{"compound": "isolated slab with 6 metal-atom layers built from bulk ferroelectric Pca21 Hf0.5Zr0.5O2 in the (100) orientation", "system": "2 NH3 adsorbed for every 26 Å² of each face, alternately stacked Hf and Zr planes, polar direction parallel to c", "method": "LDA on r2SCAN+rVV10 geometries", "remark": "not checked against measurements; sensitive to the arrangement of H", "vacuum-level shift on going from the negatively to the positively polarised face [eV]": -0.28}